Calculations on rhombohedral CaMgO₆Ti₂ (#146) with r2SCAN yield a net magnetic moment μ of 0.00 Bohr magnetons per atom.
With r2SCAN, we obtain for Li2CaZrSe4 (C2) a net magnetic moment μ of 0.00 Bohr magnetons per atom.
With PBEsol, we obtain for tetragonal H₆LiRhSr₂ (#123) a net magnetic moment μ of 0.00 Bohr magnetons per atom.
With r2SCAN, we obtain for monoclinic LiNb₂O₅ (#9) (remark: the magnetic order is undecided) a net magnetic moment μ of 0.12 Bohr magnetons per atom.
With r²SCAN+rVV10, we obtain for matlockite-type BaClF (P4/nmm) a net magnetic moment μ of 0.00 Bohr magnetons per atom.
With r²SCAN+rVV10, we obtain for tetragonal sodium hydrosulfide (#99) a net magnetic moment μ of 0.00 Bohr magnetons per atom.
With r2SCAN, we obtain for cubic AcAg (#221) a net magnetic moment μ of 0.00 Bohr magnetons per atom.
Calculations on half-Heusler MgNiSb (F-43m) with PBEsol yield a net magnetic moment μ of 0.00 Bohr magnetons per atom.
Calculations on tetragonal Ca₃Cu₄Ge (#140) with r2SCAN yield a net magnetic moment μ of 0.00 Bohr magnetons per atom.
With r²SCAN+rVV10, we obtain for Sn2TeSe (R3m) a net magnetic moment μ of 0.00 Bohr magnetons per atom.
Calculations on Sm3AgSnS7 (P63) with r2SCAN (remark: 4f moments left out) yield a net magnetic moment μ of 0.00 Bohr magnetons per atom.
With r²SCAN+rVV10, we obtain for tetragonal LaSbTe (#139) a net magnetic moment μ of 0.00 Bohr magnetons per atom.
Calculations on hexagonal As₂NaSnZn₄ (#187) with r2SCAN yield a net magnetic moment μ of 0.00 Bohr magnetons per atom.
Calculations on ruthenarsenite (ruthenium arsenide) with r2SCAN yield a net magnetic moment μ of 0.00 Bohr magnetons per atom.
Calculations on Li3WO4 (P-1) with r²SCAN+U yield a net magnetic moment μ of 0.00 Bohr magnetons per atom.
With r2SCAN, we obtain for rhombohedral H₄NTi₃ (#166) a net magnetic moment μ of 0.00 Bohr magnetons per atom.
Calculations on Zn2TeI2 (R-3m) with HSE06+D3 yield a net magnetic moment μ of 0.00 Bohr magnetons per atom.
With r²SCAN+rVV10, we obtain for cubic In₂LiRh (#225) a net magnetic moment μ of 0.00 Bohr magnetons per atom.
Calculations on rhombohedral Al₃PS₆ (#148) with r2SCAN yield a net magnetic moment μ of 0.00 Bohr magnetons per atom.
Calculations on tetragonal diberyllium boride (#129) with r2SCAN yield a net magnetic moment μ of 0.00 Bohr magnetons per atom.
With r²SCAN+rVV10, we obtain for orthorhombic Cs₂O₃Pb₂ (#59) a net magnetic moment μ of 0.00 Bohr magnetons per atom.
Calculations on rhombohedral Li₂NbO₆Ta (#146) with r2SCAN yield a net magnetic moment μ of 0.00 Bohr magnetons per atom.
Calculations on ScRh(BO3)2 (R-3) with r²SCAN+rVV10 yield a net magnetic moment μ of 0.00 Bohr magnetons per atom.
With r²SCAN+rVV10, we obtain for monoclinic strontium metaphosphate (#14) a net magnetic moment μ of 0.00 Bohr magnetons per atom.
With r2SCAN, we obtain for cubic FeGeV (#216) a net magnetic moment μ of 0.31 Bohr magnetons per atom.
With optB86b-vdW, we obtain for Ba2AlSi3 (Imm2) a net magnetic moment μ of 0.00 Bohr magnetons per atom.
With r2SCAN, we obtain for rhombohedral PSiTh₂ (#166) a net magnetic moment μ of 0.00 Bohr magnetons per atom.
Calculations on HfZnAl2 (I4/mmm) with r2SCAN yield a net magnetic moment μ of 0.00 Bohr magnetons per atom.
With r2SCAN, we obtain for tetragonal Ba₄GeTe₂ (#122) a net magnetic moment μ of 0.00 Bohr magnetons per atom.
With LDA, we obtain for tetragonal AuSc₂ (#139) a net magnetic moment μ of 0.32 Bohr magnetons per atom.
Calculations on cubic Li₂MgSb (#216) with r2SCAN (remark: the magnetic order is undecided) yield a net magnetic moment μ of 0.18 Bohr magnetons per atom.
Calculations on cubic F₇K (#217) with r2SCAN yield a net magnetic moment μ of 0.00 Bohr magnetons per atom.